According to DFT-r2SCAN, Sc3Pt2Zn3 in P-62m has a N_3d(E_F) of Sc in states/(eV·Sc atom) of 0.89, a N_5d(E_F) of Pt in states/(eV·Pt atom) of 0.14 and a N_3d(E_F) of Zn in states/(eV·Zn atom) of 0.008.